Compound  Space group  Case  Method  Remark  Energy relative to the P2/m order [meV/atom]
ZrSnPt2Se8  P1  -  r²SCAN  doubtful: it includes the strain energy of another functional's geometry  -17.97
Ba4GeTeIBr  Imma  Imma order with 50% unlike pairs  PBEsol  -  0.324
Y4AsSb2Se  Imma, #74  ordered, space group Imma, 46% unlike pairs  HSE06  doubtful: it includes the strain energy of another functional's geometry  -0.211
ScZr2NbC4  Imma, #74  -  HSE06  doubtful: it includes the strain energy of another functional's geometry  21.04
Nb2V2Pt  Pm, #6  ordered, space group Pm, 52% unlike pairs  LDA  doubtful: it includes the strain energy of another functional's geometry  -14.06
ordered Mg0.5Hg0.5SnSe2  Cmmm, #65  -  PET-OMat-S (machine-learned potential)  -  16.83
La4PtSeS2  Imma  Imma order with 62% unlike pairs  MS0  doubtful: it includes the strain energy of another functional's geometry  6.523
ordered Au2Sn0.5Ge0.5Sb  Imma, #74  ordered, space group Imma, 62% unlike pairs  mBEEF  doubtful: it includes the strain energy of another functional's geometry  0.840
BaSrCdLaTe4  Imma, #74  ordered, space group Imma, 100% unlike pairs  r2SCAN+SOC  doubtful: it includes the strain energy of another functional's geometry  14.00
PbSn2HgSe4  Imma  Imma order with 46% unlike pairs  TM  doubtful: it includes the strain energy of another functional's geometry  0.532
SrCd2YTe4  Imma, #74  ordered, space group Imma, 62% unlike pairs  r2SCAN-L  doubtful: it includes the strain energy of another functional's geometry  0.916
Mg3Y2Lu2Co2  Pm, #6  -  HISS  doubtful: it includes the strain energy of another functional's geometry  -4.321
K2CaTiSe4  P1, #1  -  HSE06  doubtful: it includes the strain energy of another functional's geometry  -23.96
HfZrB  P21/m, #11  ordered, space group P21/m, 54% unlike pairs  vdW-DF3-opt1  doubtful: it includes the strain energy of another functional's geometry  2.173
MgPbSn2Te4  Cmmm, #65  -  PBEsol  -  -17.93
TaTiNbMo3  P21/m, #11  -  LDA  doubtful: it includes the strain energy of another functional's geometry  -1.991
MnFe2SiGe  Pm, #6  -  r2SCAN+rVV10  doubtful: it includes the strain energy of another functional's geometry  -0.588
Ga2SeS  P21/m  -  r2SCAN+D3(BJ)  -  0.869
Ag2SnBiTe4  Cmmm, #65  -  WC  doubtful: it includes the strain energy of another functional's geometry  84.45
NbZrW2C4  P-1, #2  -  HSE06  doubtful: it includes the strain energy of another functional's geometry  25.96
ordered PbS0.25Se0.5Te0.25  Imma, #74  ordered, space group Imma, 62% unlike pairs  LDA  doubtful: it includes the strain energy of another functional's geometry  17.19
Ni2GaSnAl  P21/m  -  LDA  doubtful: it includes the strain energy of another functional's geometry  4.304
Mg2ZrTaN4  Imma, #74  ordered, space group Imma, 46% unlike pairs  HSEsol+SOC  doubtful: it includes the strain energy of another functional's geometry  -7.031
InSbSe4  P1, #1  -  r2SCAN+D3(BJ)  doubtful: it includes the strain energy of another functional's geometry  -16.31
Ca2LaInS4  Imma, #74  ordered, space group Imma, 62% unlike pairs  vdW-DF-C09  doubtful: it includes the strain energy of another functional's geometry  8.310